Simulation summary

SiO2(101) surface (α-cristobalite) bearing 4.9 OH/nm² as single silanols, reaction O-AlCl2* + H → O-AlCl* + HCl (ligand's removal by a hydrogen atom; following O-H* + AlCl3 → O-AlCl2* + HCl; the grafted Al is bonded to one O and one OH of the surface), surface supercell of 1.63 nm²
functional: RPBE//r²SCAN+rVV10
remark: not checked against measurements
adsorption energy before reaction (negative if bound): 0.08 eV
energy of the separated products relative to the separated reactants: 0.52 eV
energy change from separated reactants to products still adsorbed on the surface: 0.48 eV
desorption energy E_des (gaseous product): 0.03 eV

bare Ge(001)-2×1 surface, reaction SiH2Cl2(g) → SiHCl2* + H* (dissociative adsorption) at neighbouring atoms of two dimers in one row (bare Ge and bare Ge), surface supercell of 2.56 nm²
functional: RPBE//r²SCAN+rVV10
remark: not checked against measurements
adsorption energy before reaction (negative if bound): 0.39 eV
overall reaction energy, from the separated reactants to the product: -0.55 eV

beta-Si3N4 (0001) surface, 6.0 NH2/nm² + 6.0 NH/nm², reaction N-MoCl4* + NH3 → N-MoCl3(NH2)* + HCl (co-reactant's ligand exchange; following N-H* + MoCl5 → N-MoCl4* + HCl; the grafted Mo is bonded to one N of the surface; one surface proton has also moved), surface supercell of 1.50 nm²
functional: ωB97M-V//r²SCAN+rVV10
remark: not checked against measurements
adsorption energy before reaction (negative if bound): -0.91 eV

bare wurtzite ZnO(10-10), reaction WF6 → WF5* + F* (dissociative adsorption), 1.34 nm² cell
functional: ωB97M-V//r²SCAN+rVV10
remark: not checked against measurements
adsorption energy before reaction (negative if bound): -2.26 eV
overall reaction energy, from the separated reactants to the product: -2.02 eV

Si(111) terminated with one F per outermost Si atom, etch step (*Si)3Si• + C2F6(g) → (*Si)3SiF + CF3(CF2)(g) (the dangling bond taking F from C2F6), cell area 1.15 nm²
functional: r²SCAN+rVV10
remark: not checked against measurements
adsorption energy before reaction (negative if bound): -0.26 eV
ΔE (separated reactants → separated products): -0.40 eV
reaction energy with products still adsorbed, relative to the separated reactants: -0.60 eV
desorption energy of the product molecule: 0.20 eV

dimerized Si0.5Ge0.5(100)-(2×1) with all dimer atoms singly capped by hydrogen, etch step (*Ge)(*GeH)(*Si)SiF + HF(g) → (*Ge)(*GeH)SiF2 + *SiH (HF breaking the Si-Si back bond), Si site with initial bond lengths Si–F 1.61 Å, Si–Si 2.36 Å, Si–Ge 2.40 and 2.46 Å, cleavage of the 2.36 Å bond, 1.22 nm² surface cell
functional: HSE06-D3(BJ)//r²SCAN+rVV10
remark: not checked against measurements; one random arrangement of the alloy
reactant adsorption energy (negative if bound): -0.33 eV
energy of the product state with respect to the non-interacting reactants: -0.76 eV

OH-terminated α-Al2O3(0001) with a bridging-OH coverage of 15.3 per nm², reaction O-H* + GaMe3 → O-GaMe2* + CH4 (first ligand exchange), surface supercell of 1.37 nm²
functional: RPBE//r²SCAN+rVV10
remark: not checked against measurements
adsorption energy before reaction (negative if bound): 0.11 eV
energy of the separated products relative to the separated reactants: -0.32 eV
reaction energy from separated reactants to separated products, best site found: -0.63 eV
energy change from separated reactants to products still adsorbed on the surface: -0.22 eV
desorption energy E_des (gaseous product): -0.10 eV

bare GaN(10-10), etch step COF2(g) → COF (on 1 Ga and 1 N) + F (on 1 Ga) (COF2 breaking its C-F bond), 0.99 nm² cell
functional: HSE06-D3(BJ)//r²SCAN+rVV10
remark: not checked against measurements; the path starts from an adduct
reactant adsorption energy (negative if bound): -2.14 eV

clean In2O3(111) surface of the bixbyite phase, ligand transfer O* + BF3 → O-BF2* + F*, which hands F to a top In atom (originally bonded to 5 O), cell area 1.78 nm²
functional: rev-vdW-DF2//r²SCAN+rVV10
remark: not checked against measurements
adsorption energy before reaction (negative if bound): -1.54 eV